{"formula": "wurtzite BeO", "sg": "No. 186", "case": "Kᵢ migration, path: the lowest for long-range travel within one plane, charge +1", "xc": "HSE06", "remark": "not checked against measurements", "minimum eigenvalue of ΔPij = Pij(saddle) − ⟨Pij(ground state)⟩, averaged over orientations, P being the elastic dipole tensor (positive for expansion) [eV]": -10.3, "middle principal value of the elastic dipole difference between the transition state and the orientational average of the ground state, positive for expansion [eV]": -7.5, "maximum eigenvalue of the elastic dipole difference P_saddle − ⟨Pgs⟩, with ⟨ ⟩ the average over orientations (positive = expansive) [eV]": 18.5}